## amorphous SiO2 slab bearing 4.1 OH per square nanometer of surface, band of the antisymmetric C-H stretch of CH2 bonded to two C (mixed with the antisymmetric C-H stretch of CH2 bonded to C and Si; one mode per cell) at the reacting site before the step O-H* + O-Si(nPr)Cl2* → (O)2Si(nPr)Cl* + HCl (earlier: Si(nPr)Cl3 binds at O-H and loses Cl as HCl), cell covering 1.5 square nanometres
rev-vdW-DF2 results
remark: one small patch, and a learned potential made the glass
average length of the bonds undergoing the stretching vibration: 1.104 angstrom